Co2NiGa3 [P4/mmm] by PBEsol -> wavenumber of the lowest-lying optical phonon at the Brillouin zone centre (negative if imaginary) 113.4 cm-1
Ti2PtNiAl2 [P-6m2] by EAM (force field) -> wavenumber of the lowest-lying optical phonon at the Brillouin zone centre (negative if imaginary) -37.52 cm-1
Pd2NiSb6 [P-31m] by PBEsol -> wavenumber of the lowest-lying optical phonon at the Brillouin zone centre (negative if imaginary) 59.98 cm-1
Zr2Ti3Ni2 [C2/m] by PBEsol -> wavenumber of the lowest-lying optical phonon at the Brillouin zone centre (negative if imaginary) 88.02 cm-1
Ba2SrCa [P4mm] by PBEsol -> wavenumber of the lowest-lying optical phonon at the Brillouin zone centre (negative if imaginary) 56.62 cm-1
MnFeGa [I4mm] by PET-OMat-S (machine-learned potential) -> wavenumber of the lowest-lying optical phonon at the Brillouin zone centre (negative if imaginary) 162.8 cm-1
BaScAu [P4/nmm] by PBEsol -> wavenumber of the lowest-lying optical phonon at the Brillouin zone centre (negative if imaginary) 44.60 cm-1
Pd4Si [P4/nbm] by PBEsol -> wavenumber of the lowest-lying optical phonon at the Brillouin zone centre (negative if imaginary) 82.86 cm-1
RhGeO4 [Cmmm] by SevenNet-l3i5 (machine-learned potential) -> wavenumber of the lowest-lying optical phonon at the Brillouin zone centre (negative if imaginary) 58.47 cm-1
FeCo3Pd2 [P3m1] by PET-OMat-S (machine-learned potential) -> wavenumber of the lowest-lying optical phonon at the Brillouin zone centre (negative if imaginary) 51.17 cm-1
TaAsO5 [P4/n] by SevenNet-l3i5+D3(BJ) (machine-learned potential) -> wavenumber of the lowest-lying optical phonon at the Brillouin zone centre (negative if imaginary) 70.00 cm-1
NaMgCuF6 [P312] by SevenNet-l3i5 (machine-learned potential) -> wavenumber of the lowest-lying optical phonon at the Brillouin zone centre (negative if imaginary) 124.7 cm-1
Ni8Sb [I4/mmm] by PBEsol -> wavenumber of the lowest-lying optical phonon at the Brillouin zone centre (negative if imaginary) 144.2 cm-1
Ca5PdAg4 [P4/mmm] by PBEsol -> wavenumber of the lowest-lying optical phonon at the Brillouin zone centre (negative if imaginary) 37.95 cm-1
Sc2Ru3Al [Cmmm] by PET-MAD-S 1.6 (machine-learned potential) -> wavenumber of the lowest-lying optical phonon at the Brillouin zone centre (negative if imaginary) 107.0 cm-1
Pd4Ni5 [I4/mmm] by MEAM (force field) -> wavenumber of the lowest-lying optical phonon at the Brillouin zone centre (negative if imaginary) 118.0 cm-1
Y2MnAsO8 [I-4m2] by PBEsol -> wavenumber of the lowest-lying optical phonon at the Brillouin zone centre (negative if imaginary) 81.31 cm-1
Sr6RhSb2 [P-62m] by PET-OMAD-S (machine-learned potential) -> wavenumber of the lowest-lying optical phonon at the Brillouin zone centre (negative if imaginary) 62.33 cm-1
Sr2Sc2O5 [C2/m] by PBEsol -> wavenumber of the lowest-lying optical phonon at the Brillouin zone centre (negative if imaginary) 100.6 cm-1
Hf2ZrS2Se4 [C2/m] by rVV10 -> wavenumber of the lowest-lying optical phonon at the Brillouin zone centre (negative if imaginary) 52.71 cm-1
Sc2Sb2Se3Te3 [Cm] by PET-OMAD-S+D3(BJ) (machine-learned potential) -> wavenumber of the lowest-lying optical phonon at the Brillouin zone centre (negative if imaginary) 51.26 cm-1
ZrPd4Al3 [R-3m] by PBEsol -> wavenumber of the lowest-lying optical phonon at the Brillouin zone centre (negative if imaginary) 79.67 cm-1
Cr5Al [Cmmm] by SevenNet-l3i5 (machine-learned potential) -> wavenumber of the lowest-lying optical phonon at the Brillouin zone centre (negative if imaginary) 88.13 cm-1
LuScS2Br2 [Pmm2] by rVV10 -> wavenumber of the lowest-lying optical phonon at the Brillouin zone centre (negative if imaginary) 56.40 cm-1
MnFe2PtNi2 [P4mm] by PBEsol (remark: not the ground state) -> wavenumber of the lowest-lying optical phonon at the Brillouin zone centre (negative if imaginary) 83.60 cm-1
Fe2CoPt3 [Cmmm] by PBEsol -> wavenumber of the lowest-lying optical phonon at the Brillouin zone centre (negative if imaginary) 78.87 cm-1
CdSn5Se6 [C2/m] by PBEsol -> wavenumber of the lowest-lying optical phonon at the Brillouin zone centre (negative if imaginary) 41.14 cm-1
Ag3AsS4 [I-42m] by PET-OMat-S+D3(BJ) (machine-learned potential) -> wavenumber of the lowest-lying optical phonon at the Brillouin zone centre (negative if imaginary) 19.28 cm-1
Hg3ZnSe4 [I-42m] by PBEsol -> wavenumber of the lowest-lying optical phonon at the Brillouin zone centre (negative if imaginary) 23.01 cm-1
SrScAgSeTe2 [Cmcm] by PBEsol -> wavenumber of the lowest-lying optical phonon at the Brillouin zone centre (negative if imaginary) 30.03 cm-1
NaBTiO4 [I-4] by MACE-MPA-0 (machine-learned potential) -> wavenumber of the lowest-lying optical phonon at the Brillouin zone centre (negative if imaginary) 115.0 cm-1
MgPtPdAl [F-43m] by MACE-MPA-0 (machine-learned potential) -> wavenumber of the lowest-lying optical phonon at the Brillouin zone centre (negative if imaginary) 109.5 cm-1